Simulation summary

When one Pb atom on free-standing monolayer graphene with a single-hexagon pore of six missing atoms is calculated with HSE06+rVV10 on r²SCAN+rVV10 geometries (remark: the same calculation in r2SCAN+rVV10 missed its lab check), the binding energy at the global-minimum site with respect to the free atom, positive if bound is 5.66 eV, the transition-state energy for penetration relative to the free atom is -5.67 eV, the energy relative to an adatom on the pristine sheet at its deepest site is -5.21 eV and the energy difference between the penetration transition state and an adatom on the pristine sheet, positive if the transition state is higher is -5.21 eV.
We ran GGA-PBEsol on rutile TiO2 with 1 Al for Ti and 1 P for Ti in 8 formula units (lowest arrangement found, stress-free, space group P1, the ideal rutile cell's axes a ≤ b) (remark: the same calculation in r2SCAN+rVV10 missed its lab check; the cell is polar, so this may be a frozen ferroelectric's response; undoped rutile TiO2 comes out much too soft) and found that its soft TO mode frequency for E ∥ a is 99 cm^-1, its soft-mode frequency (E ∥ b) is 99 cm^-1, its soft-mode frequency along the c axis is 147 cm^-1, its proportion of the ionic dielectric response along a arising from the soft phonon is 0.20, its relative contribution of the soft mode to the lattice dielectric constant along b is 0.10 and its proportion of the ionic dielectric response along c arising from the soft phonon is 0.25.
When the gas-phase dissociative electron attachment e⁻ + B(SiH3)3 → B(SiH3)2⁻ + SiH3 is calculated with B2GP-PLYP-D3(BJ)//ωB97X-D3(BJ) (remark: not checked against measurements), the thermochemical threshold E_th(0 K) is 1.94 eV.
We ran HSE06 on r²SCAN geometries on an O atom (bonded to 3 Ga and 1 Zn; to 1 In and 2 Ga without the defect; 2.58 Å from the defect) at an O vacancy holding two H (charge 0; as two H on metals; the missing O was bonded to 1 In, 1 Ga and 2 Zn; nearest metals Zn at 1.9 Å, Ga at 1.9 Å, Zn at 2.2 Å, In at 2.8 Å and Ga at 3.4 Å) in amorphous mixed oxide of indium, gallium and zinc in the atomic proportions 3:1:2 (remark: such values missed their lab check; a learned potential made the glass) and found that its oxygen-17 quadrupolar coupling C_Q is 3.77 MHz.
When a surface O atom (bonded to H and 2 Ir; 0.4 Å above the adsorbate-free surface's top heavy atom) beside the adsorbed product of the step RuCp2 → C10H9Ru* + H* (RuCp2 dissociates at a C-H bond of a ring) on Ir(111)-(2×2)-O (θ = 1/4, fcc sites) (coverage 0.98 per nm²) is calculated with r²SCAN on r²SCAN+rVV10 geometries (remark: the product may have lower forms), the initial-state Bader charge of O (no core hole) is -1.05 e and the Bader charge on O in the core-hole state, including the charge of the hole is -0.81 e.
We ran r²SCAN+rVV10 on the reaction N2H4 → NH2* + NH2* (dissociative adsorption) on bare Rh(111) (0.99 nm² cell) (remark: this method missed its lab check on barriers; r2SCAN+rVV10's magnetism here may be an artefact) and found that its activation energy from the adsorbed state is 0.49 eV, its apparent barrier referenced to separated reactants is -1.23 eV and its barrier for the reverse reaction is 1.87 eV.
We ran HSE06 on r²SCAN geometries on an O atom (neighbours Ga at 1.87 Å (which has 4 O), Ga at 1.97 Å (5 O), In at 2.11 Å (3 O); 3.3 Å from the defect) at an O vacancy holding one H (charge 0; as H on metal; the missing O was bonded to 3 Ga; nearest metals Ga at 1.8 Å, In at 2.0 Å, Ga at 2.7 Å, Ga at 3.3 Å and Ga at 3.4 Å) in amorphous oxide of In and Ga in the atomic ratio 1:1 (remark: not checked against measurements; a learned potential made the glass; this form is never the stable one in HSE06) and found that its ¹⁷O isotropic hfcc is -19.4 MHz, its smallest-magnitude principal value of the ¹⁷O hyperfine tensor is -8.0 MHz, its principal ¹⁷O HFCC (middle in magnitude) is -8.7 MHz and its principal ¹⁷O hyperfine coupling constant of largest magnitude is -41.6 MHz.
We ran RPBE//r²SCAN+rVV10 on the ligand transfer O* + CCl4 → O-CCl3* + Cl*, which hands Cl to a top Si atom (originally bonded to 4 O) on amorphous SiO2 with 1.4 free OH per nm² (1.45 nm² cell) (remark: not checked against measurements; one patch of a glass that a learned potential made; the site is in a strained three-membered ring; the surface is metastable, as it has a lower form) and found that its initial-state adsorption energy E_ads (negative values indicate binding) is 0.35 eV and its reaction energy relative to the separated reactants is -0.40 eV.
When nickel substituting for aluminum (Ni_Al) in zirconium trialuminide (I4/mmm) (the 4c Al site, D023 structure) is calculated with r²SCAN (remark: not checked against measurements), the formation energy relative to the most stable Ni site in the extreme Al-rich limit, where a native defect has zero formation energy is 0.93 eV, the formation energy relative to the most stable Ni site in the extreme Zr-rich limit, where a native defect has zero formation energy is 0.00 eV and the formation energy above that of the most favorable Ni site, for chemical potentials at the middle of their allowed range is 0.00 eV.
We ran PBE0-D3(BJ)//ωB97X-D3(BJ) on the gas-phase dissociative ionization e⁻ + Si(OMe)3(O2CH) → Si(OMe)2(O2CH)⁺ + OCH3 + 2 e⁻ (remark: not checked against measurements) and found that its thermochemical threshold E_th(0 K) is 10.78 eV.
When gaseous P(OMe)2⁻ (singlet, anion of: dimethoxophosphorus) is calculated with ωB97X-D3(BJ), the centre-to-ligand P–O distance is 1.720 Å and the O–P–O angle is 99 deg.
We ran rev-vdW-DF2 on CHNH adsorbed on Si-terminated ZrSi2(021) (axes c < a < b) and found that its Bader charge on the adsorbate (net) is -0.83 e, its change in work function due to adsorption of one adsorbate per 0.92 nm² is -0.67 eV and its highest harmonic vibrational frequency of the adsorbate is 3334 cm^-1.
When an O atom (bonded to 2 In and 1 Ga at 1.85 to 2.12 Å) in amorphous In-Ga-Zn oxide (In:Ga:Zn = 2:2:1) (defect-free, quenched sample 6) is calculated with HSE06 on r²SCAN geometries (remark: such values missed their lab check; a learned potential made the glass), the oxygen-17 quadrupolar coupling C_Q is 4.75 MHz.
We ran PBE0-D3(BJ)//ωB97X-D3(BJ) on the gas-phase protolysis Rh(cod)Cp + CH3OH → Rh(CH3O)(cod) + CpH (cod: 1,5-cyclooctadiene) (remark: the same calculation in ωB97M-V missed its lab check on transition metals' reaction enthalpies) and found that its heat of reaction ΔH at 298 K is 159.0 kJ mol⁻¹.
We ran r²SCAN on H at a vacancy trap on the C sublattice of AlCTa2 (P63/mmc) (H next to 6 Ta, including the vacancy's formation, H taken from H2 gas, removed C referred to the pure element) (remark: not checked against measurements) and found that its E_sol (no ZPE) is 1.64 eV and its ZPE-corrected solution energy is 1.64 eV.
We ran r²SCAN-D4//ωB97X-D3(BJ) on the vapor-phase conversion of TiBr4 and AlI3 into TiBr3I and AlBrI2 by exchange of ligands (remark: not checked against measurements) and found that its heat of reaction ΔH at 298 K is 0.7 kJ mol⁻¹.
We ran r²SCAN on an In atom (bonded to 5 O; 2.65 Å from the defect) at interstitial H (charge +1; as a hydroxyl; nearest metals Zn at 2.5 Å, In at 2.7 Å, In at 2.7 Å, In at 2.7 Å and Zn at 2.9 Å) in amorphous In-Ga-Zn oxide (In:Ga:Zn = 2:1:3) (remark: not checked against measurements; a learned potential made the glass; includes a lasting rearrangement of the glass; without the cell's charged background, about 0.2 eV higher per unit of positive charge; with the core hole its sign may differ) and found that its initial-state contribution to the In 1s binding energy shift from the average over In atoms in the defect-free film is 0.36 eV and its initial-state In 1s core-level shift (CLS) from the same atom's binding energy in the pristine structure is 0.20 eV.
When atomic H adsorbed on AlN(10-10), with one NH2 on each top Al and one H on each top N (coverage 1.08 per nm²) is calculated with r²SCAN+rVV10 (remark: not checked against measurements; a self-trapped state could be lower), the binding energy to the surface (negative if bound) is -0.63 eV and the adsorption energy relative to ½ H2 is 1.71 eV.
We ran ωB97M-V/SMD//B3LYP-D4 on the aqueous cleavage of the Si-H bond of SiH(SiH3)2-H (a cluster model of silicon) by water (no further explicit waters, etchant at 1 mol/L, direct path with no adduct) (remark: this method missed its lab check) and found that its contribution of the gas-phase electronic energy to Δ‡G at T = 25 °C is 155.7 kJ mol⁻¹, its implicit solvation contribution to the free energy barrier at 25 °C is 3.1 kJ mol⁻¹, its contribution of the zero-point energy change to the free energy of activation at 25 °C is -4.0 kJ mol⁻¹, its ΔH‡_thermal (25 °C, excl. ZPE) is -3.3 kJ mol⁻¹ and its entropic contribution (−TΔS‡) to the Gibbs free energy of activation at 25 °C is 28.0 kJ mol⁻¹.
We ran HSE06 on r²SCAN geometries on a Zn atom (bonded to 4 O; 3.73 Å from the defect) at an O vacancy holding one H (charge -1; as H on metal; the missing O was bonded to 1 In and 2 Ga; nearest metals Ga at 1.8 Å, Ga at 1.8 Å, In at 2.1 Å, Ga at 3.6 Å and Ga at 3.6 Å) in amorphous mixed oxide of indium, gallium and zinc in the atomic proportions 2:3:1 (remark: such values missed their lab check; a learned potential made the glass; it may ionize in a larger cell; metals trap two of the electrons, and in HSE06 such forms are almost never as stable as charge +1) and found that its ⁶⁷Zn NQCC (C_Q) is 21.2 MHz.
We ran r²SCAN on r²SCAN+rVV10 geometries on the reaction Si-O + H2 → Si-H + H-O of one molecule with one Si-O bond in Si2N2O (amorphous) (lowest found in a search over such bonds) (remark: the same calculation in r2SCAN+rVV10 missed its lab check on reaction energies; a learned potential made the glass) and found that its reaction energy ΔE referenced to the isolated molecule and the bare glass, negative if favorable is 0.04 eV.
When the gas-phase reaction B(SiH3)Cl2 → B(SiH3)Cl + Cl is calculated with ωB97M-V//PBE0-D3(BJ) (remark: not checked against measurements), the bond strength as the dissociation enthalpy at T = 298 K is 499.0 kJ mol⁻¹, the Gibbs free energy change of the reaction at 298 K and 1 bar is 461 kJ mol⁻¹, the Gibbs free energy change of the reaction at 500 K and 1 bar is 434 kJ mol⁻¹ and the Gibbs free energy change of the reaction at 700 K and 1 bar is 408 kJ mol⁻¹.
When the gas-phase dissociative ionization e⁻ + GaH2(NEt2) → GaH2 + NEt2⁺ (rearranged) + 2 e⁻ is calculated with B2GP-PLYP-D3(BJ)//ωB97X-D3(BJ) (remark: not checked against measurements), the thermochemical threshold E_th(0 K) is 8.55 eV.
When the decomposition of adsorbed CH3CCH to adsorbed CH2CCH and adsorbed H on the nitrogen-terminated (10-11) face of ε-TaN is calculated with harmonic transition-state theory on RPBE//rev-vdW-DF2, the decadic logarithm of the forward rate coefficient in s⁻¹ at 200 °C is 9.0, the decadic logarithm of the forward rate coefficient in s⁻¹ at 300 °C is 9.7, the decadic logarithm of the forward rate coefficient in s⁻¹ at 400 °C is 10.2, the lg(k_rev/s⁻¹) at 300 °C, site-normalised, unit coverages is 2.9 and the log10 of the fraction of gas-phase collisions with the surface that lead to reaction at 300 °C is 0.0.
When interstitial B in 4H-SiC (P63mc) (4H polytype, charge +3, no free-carrier scattering, 1e20 defects/cm³, 300 K, relaxation-time approximation) is calculated with HSE06 (partly with r²SCAN force constants) + T-matrix and Boltzmann transport (remark: the same calculation in r2SCAN missed its lab check on dopants that give free carriers; the defect's scattering is probably a little low; from a small supercell, whose images affect the defect strongly), the phonon frequency at 50% thermal conductivity accumulation is 4.1 THz and the phonon mean free path at 50% cumulative thermal conductivity is 1200 nm.
We ran LAK + defect scattering theory on a copper interstitial (Cu_i) in copper dialuminide (I4/mcm) (remark: not checked against measurements) and found that its direction-averaged residual resistivity per atomic percent in the dilute limit is 4.14 μΩ cm per at.%.
We ran RPBE//rev-vdW-DF2 on the dissociation step *RuH(PF2)(PF3) → *RuH(PF3) + *PF2 on the (0001) facet of Ru (remark: the barrier may be too low, as DFT didn't follow the whole path; an earlier saddle may be higher) and found that its intrinsic activation energy of the surface step, from the adsorbed reactant is 0.79 eV.
When a free-standing (100) film of 8 cation layers cut from rock salt (Fm-3m) MgO (bare) is calculated with LDA on r²SCAN+rVV10 geometries (remark: not checked against measurements), the surface formation energy (mean of both faces) is 1.2 J/m2, the energy relative to the bulk rock salt (Fm-3m) phase is 163.2 meV per cation and the abs(E_vac(top face) − E_vac(bottom face)) is 0.00 eV.
When the gas-phase dissociation HfCl2(NH3)⁻ → HfCl(NH3)⁻ + Cl is calculated with ωB97M-V//ωB97X-D3(BJ) (remark: not checked against measurements; a ground state's spin is unsure), the reaction energy for dissociation at 0 K is 5.43 eV.
We ran r²SCAN + dilute-defect thermodynamics on titanium disilicide (Cmcm) (0.2 at.% excess Si) (remark: this method missed its lab check on diffusion in compounds; a lower path may exist) and found that its sum of effective vacancy formation and migration energies for Ti vacancy diffusion along b at 300 °C is 6.63 eV, its total effective activation energy along b for diffusion by vacancy pairs (divacancies) at 300 °C, formation plus migration is 4.67 eV and its apparent activation energy for b-axis diffusion at 300 °C, Ti interstitial mechanism, formation plus migration is 9.39 eV.
We ran harmonic transition-state theory on r²SCAN+rVV10//rev-vdW-DF2 on CH3CH* dissociation to CH3C* + H* on the Al3Sc(111) surface exposing both Al and Sc (remark: the same calculation in rev-vdW-DF2 missed its lab check on barriers) and found that its decadic logarithm of the forward rate coefficient in s⁻¹ at 200 °C is 0.0, its decadic logarithm of the forward rate coefficient in s⁻¹ at 300 °C is 2.4, its decadic logarithm of the forward rate coefficient in s⁻¹ at 400 °C is 4.1 and its lg(k_rev/s⁻¹) at 300 °C, site-normalised, unit coverages is 6.7.
We ran scalar-relativistic CCSD(T) on a single gas-phase pair of neutral H and Ti atoms (lowest electronic state found, spin-unrestricted) (remark: unlike r2SCAN's) and found that its net number of unpaired spins at a separation of 1.2 Å is 1.